Simulation summary

| Compound | Symmetry | Case | Theory | Remark | Energy relative to the Pmn21 order [meV/atom] |
|---|---|---|---|---|---|
| PdPtB | P2/m | - | HISS | doubtful: it includes the strain energy of another functional's geometry | -18.59 |
| Cd4S3Se | Pmc21 | - | Stillinger-Weber (force field) | - | 0.542 |
| Pb3SnS4 | P4/mmm, tetragonal | chemically ordered, P4/mmm | BLYP | doubtful: it includes the strain energy of another functional's geometry | 7.326 |
| SnSSe | Cmc2_1, orthorhombic | - | rev-vdW-DF2 | - | 10.26 |
| Li2SOH2 | P1, triclinic | P1 configuration, 58% heteroatomic pairs | hybrid DFT (HSE06) | - | 20.60 |
| Mg2GaSbN4 | Pmc2_1, orthorhombic | - | BEEF-vdW | - | 52.76 |